AgScP2Se6 in P-31c / r2SCAN + spin-orbit coupling / undoped Seebeck coefficient with scattering by density of states (900 K): -195 μV/K
B2CaRh2 in Fddd / HSE06 + spin-orbit coupling / undoped Seebeck coefficient with scattering by density of states (300 K): 6 μV/K / undoped Seebeck coefficient with scattering by density of states (600 K): 11 μV/K / undoped Seebeck coefficient with scattering by density of states (900 K): 17 μV/K
GaGeNSr2 in P2_1/m / r2SCAN + spin-orbit coupling (remark: The undoped crystal's own electrons and holes change the coefficient by 10 μV/K or more up to 10¹⁸ per cm³ at 300 K, up to 10¹⁹ at 600 K and up to 10²⁰ at 900 K, and the second set's often at heavier doping and lower temperature too. Those values hang on the gap, and on giving electrons and holes the same relaxation time. r2SCAN usually makes a gap too narrow. HSE06 gives these bands a gap of 0.50 eV) / undoped Seebeck coefficient with scattering by density of states (300 K): 360 μV/K / undoped Seebeck coefficient with scattering by density of states (600 K): 207 μV/K / undoped Seebeck coefficient with scattering by density of states (900 K): 162 μV/K
AlSeSn in R-3m / r2SCAN + spin-orbit coupling (remark: The undoped crystal's own electrons and holes change the coefficient by 10 μV/K or more up to 10²⁰ per cm³ at 300 K, up to 10²⁰ at 600 K and up to 10²¹ at 900 K, and the second set's often at heavier doping and lower temperature too. Those values, of which some even have their sign reversed, hang on the overlap, and on giving electrons and holes the same relaxation time. r2SCAN can close a real gap. HSE06 gives these bands no gap) / undoped Seebeck coefficient with scattering by density of states (300 K): 35 μV/K / undoped Seebeck coefficient with scattering by density of states (600 K): 42 μV/K / undoped Seebeck coefficient with scattering by density of states (900 K): 46 μV/K
Al2GeO in I-42d / HSE06 + spin-orbit coupling / undoped Seebeck coefficient with scattering by density of states (300 K): -30 μV/K / undoped Seebeck coefficient with scattering by density of states (600 K): -44 μV/K / undoped Seebeck coefficient with scattering by density of states (900 K): -41 μV/K
trirutile magnesium bismuthate / r2SCAN + spin-orbit coupling (remark: The undoped crystal's own electrons and holes change the coefficient by 10 μV/K or more up to 10¹⁹ per cm³ at 300 K, up to 10²⁰ at 600 K and up to 10²⁰ at 900 K, and the second set's often at heavier doping and lower temperature too. Those values, of which some even have their sign reversed, hang on the gap, and on giving electrons and holes the same relaxation time. r2SCAN usually makes a gap too narrow. HSE06 gives these bands a gap of 1.09 eV) / undoped Seebeck coefficient with scattering by density of states (300 K): -260 μV/K / undoped Seebeck coefficient with scattering by density of states (600 K): -157 μV/K / undoped Seebeck coefficient with scattering by density of states (900 K): -123 μV/K
tetragonal tungsten disilicide in I4/mmm / HSE06 + spin-orbit coupling / undoped Seebeck coefficient with scattering by density of states (300 K): 1 μV/K / undoped Seebeck coefficient with scattering by density of states (600 K): 2 μV/K / undoped Seebeck coefficient with scattering by density of states (900 K): 1 μV/K
PbSr2 in Pnma / r2SCAN + spin-orbit coupling (remark: The undoped crystal's own electrons and holes change the coefficient by 10 μV/K or more up to 10¹⁹ per cm³ at 600 K and up to 10²⁰ at 900 K, and the second set's often at heavier doping and lower temperature too. Those values, of which some even have their sign reversed, hang on the gap, and on giving electrons and holes the same relaxation time. r2SCAN usually makes a gap too narrow. HSE06 gives these bands a gap of 0.12 eV) / undoped Seebeck coefficient with scattering by density of states (300 K): -415 μV/K / undoped Seebeck coefficient with scattering by density of states (600 K): -206 μV/K / undoped Seebeck coefficient with scattering by density of states (900 K): -145 μV/K
C2PtRb2 in P-3m1 / HSE06 + spin-orbit coupling / undoped Seebeck coefficient with scattering by density of states (900 K): -482 μV/K
beta-LiAl in Fd-3m / HSE06 + spin-orbit coupling / undoped Seebeck coefficient with scattering by density of states (300 K): 47 μV/K / undoped Seebeck coefficient with scattering by density of states (600 K): 73 μV/K / undoped Seebeck coefficient with scattering by density of states (900 K): 72 μV/K
Ag2AlGaTe4 in I-4 / HSE06 + spin-orbit coupling / undoped Seebeck coefficient with scattering by density of states (900 K): -771 μV/K
Sb2Se2Te in R3m / HSE06 + spin-orbit coupling / undoped Seebeck coefficient with scattering by density of states (300 K): -80 μV/K / undoped Seebeck coefficient with scattering by density of states (600 K): -132 μV/K / undoped Seebeck coefficient with scattering by density of states (900 K): -133 μV/K
Al2GeTe4 in I-4 / r2SCAN + spin-orbit coupling (remark: The undoped crystal's own electrons and holes change the coefficient by 10 μV/K or more up to 10¹⁸ per cm³ at 600 K and up to 10¹⁹ at 900 K, and the second set's often at heavier doping and lower temperature too. Those values hang on the gap, and on giving electrons and holes the same relaxation time. r2SCAN usually makes a gap too narrow. HSE06 gives these bands a gap of 0.88 eV) / undoped Seebeck coefficient with scattering by density of states (300 K): -495 μV/K / undoped Seebeck coefficient with scattering by density of states (600 K): -218 μV/K / undoped Seebeck coefficient with scattering by density of states (900 K): -121 μV/K
Ge2Nb2Ru3 in R3m / r2SCAN + spin-orbit coupling (remark: The undoped crystal's own electrons and holes change the coefficient by 10 μV/K or more up to 10¹⁸ per cm³ at 300 K, up to 10¹⁹ at 600 K and up to 10²⁰ at 900 K, and the second set's often at heavier doping and lower temperature too. Those values, of which some even have their sign reversed, hang on the gap, and on giving electrons and holes the same relaxation time. HSE06 gives these bands a gap of 0.69 eV) / undoped Seebeck coefficient with scattering by density of states (300 K): -313 μV/K / undoped Seebeck coefficient with scattering by density of states (600 K): -219 μV/K / undoped Seebeck coefficient with scattering by density of states (900 K): -172 μV/K
ordered Sn0.25Ge0.75S in Pm / HSE06 + spin-orbit coupling / undoped Seebeck coefficient with scattering by density of states (900 K): -553 μV/K
AgLa3O6 in P2/m / r2SCAN + spin-orbit coupling (remark: The undoped crystal's own electrons and holes change the coefficient by 10 μV/K or more up to 10¹⁸ per cm³ at 900 K, and the second set's often at heavier doping and lower temperature too. Those values hang on the gap, and on giving electrons and holes the same relaxation time. r2SCAN usually makes a gap too narrow. HSE06 gives these bands a gap of 2.47 eV) / undoped Seebeck coefficient with scattering by density of states (900 K): -655 μV/K